Calculated properties

r2SCAN+rVV10 on r2SCAN geometries predicts that the recoil ejection of HfCl from the surface of m-HfO2(-111) + 3.1 HCl nm⁻² (added to the bare surface) (kick along the outward normal to the group HfCl as a whole, which has 5 Hf-O bonds to the surface and whose Hf lies 2.47 Å below the highest atom, 1.31 nm² cell at 0 K) (remark: not checked against measurements) has a frozen-fragment dissociation energy for loss of neutral HfCl of 20.60 eV. r2SCAN gives the recoil ejection of AlF from the surface of (111)-oriented aluminum with 7.3 × 10¹⁴ fluorine atoms/cm² added to its bare surface (kick along the outward normal to the group AlF as a whole with ligands that it shared with its neighbours, which has 7 Al-Al and 1 F-Al bonds to the surface and whose Al lies 4.69 Å below the highest atom, 0.83 nm² cell at 0 K) (remark: this method missed its lab check on differences between elements' cohesive energies) a frozen-fragment dissociation energy for loss of neutral AlF of 4.17 eV.